Computed values

r2SCAN meta-GGA run on hafnium zirconium boride (Hf3ZrB4) (Cm) finished: mean nearest-neighbour (NN) distance of hafnium for a coordination number of 7 = 2.558 angstrom, mean nearest-neighbour (NN) distance of zirconium for a coordination number of 7 = 2.566 angstrom
r2SCAN meta-GGA run on baddeleyite-type hafnium oxide finished: mean nearest-neighbour (NN) distance of hafnium for a coordination number of 7 = 2.146 angstrom
r2SCAN meta-GGA run on HfZrO4 (HZO) (Pc) finished: mean nearest-neighbour (NN) distance of hafnium for a coordination number of 7 = 2.149 angstrom, mean nearest-neighbour (NN) distance of zirconium for a coordination number of 7 = 2.165 angstrom